## InGaZnO4 (amorphous, low density, 5.24 g/cm³), O atom (bonded to 3 In and 1 Ga; 2.76 Å from the defect) at an O vacancy holding two H (charge +2; as one H on metal and a hydroxyl; the missing O was bonded to 2 Ga and 1 Zn; nearest metals Ga at 1.9 Å, Ga at 1.9 Å, Zn at 2.6 Å, In at 3.6 Å and Ga at 3.8 Å)
r2SCAN meta-GGA results
remark: such values missed their lab check; a learned potential made the glass
nuclear quadrupole coupling constant C_Q of ¹⁷O: -2.44 MHz
quadrupole asymmetry parameter η: 0.32